DFT results

compound; space group; case; theory; remark; result
Mn2PtNi9; P-3m1; (0001) surface, 6.1 Å film; SevenNet-0 (machine-learned potential); -; surface energy per unit area 1.52 J/m²
HgP2; Cm, no. 8; As incorporated on the P sublattice (AsP) (site 2 of 2), substituted fraction x = 1/24; HSE06+D3(BJ); -; substitutional energy 0.12 eV
SnCa3Se4(110) slab; P4/mmm, no. 123; 11.8 Å thick film; HSE06; -; theoretical direct band gap 1.996 eV
hexagonal TiZnO3; -; Re incorporated on the Zn sublattice (ReZn), substituted fraction x = 1/8; PBEsol; -; "total spin magnetic moment of the cell 1 Bohr magnetons; largest on-site spin moment 0.706 Bohr magnetons"
Zn6CuMn; P4/mmm, no. 123; neutral Cu vacancy (VCu), pure-element reservoirs, 32-atom supercell; PBEsol; -; E_form 0.71 eV
CuCo; P3m1, no. 156; Fe incorporated on the Co sublattice (FeCo) (site 4 of 4), Fe doping level: 25%; HISS; doubtful: the run may have ended in a false, metastable or unconverged electronic or spin state; "mean density of states in a window of roughly ±0.4 eV centred on E_F 0.300 states/eV per atom; spin polarisation in the vicinity of the Fermi level -33.01 %; total spin magnetic moment of the cell 8.77 Bohr magnetons; largest on-site spin moment 3.253 Bohr magnetons"
AlCoNbLi; F-43m, no. 216; Ti incorporated on the Nb sublattice (TiNb), substituted fraction x = 1/16; v2-sregTM; -; "theoretical largest energy gap near the Fermi level 0.593 eV; theoretical HOMO-LUMO energy gap ΔE_HL 0.000 eV"
Ta2W2Mo; R-3m; (11-20) surface, 9.0 Å film; r2SCAN; -; mean density of states in a window of roughly ±0.2 eV centred on E_F 0.681 states/eV per atom
Pt2Mg3Ba2; C2/m, no. 12; -; r2SCAN; -; minimum distance between any two atoms 2.728 angstrom
Pd2Co(001) slab; C2/m, no. 12; 17.8 Å thick film; r2SCAN; -; magnetic moment 0.92 μB/atom
Hg3SnSe4; I-42m, no. 121; -; r2SCAN; -; theoretical electronic band gap 0.29 eV
CuC2NH2Br; P-1, no. 2; two-dimensional (2D) nanosheet, 1 ML; r2SCAN+D3(BJ); -; theoretical electronic band gap 0.88 eV
scheelite-type ZrGeO4; -; Zn incorporated on the Ge sublattice (ZnGe), substituted fraction x = 1/4; PBEsol+SOC; -; "total spin magnetic moment of the cell 1.999 Bohr magnetons; largest on-site spin moment 0.249 Bohr magnetons; maximum absolute local orbital moment 0.016 Bohr magnetons"
CaAu3Sn3; P21/m; -; HSE03; -; theoretical electronic band gap 0.00 eV
Hf3Se2Te4; P3m1, no. 156; -; rev-vdW-DF2; doubtful; mean density of states in a window of roughly ±0.4 eV centred on E_F 0.235 states/eV per atom
IrFr3F6; Fm-3m, no. 225; -; PBEsol; -; mean atomic volume 22.3 Å3/atom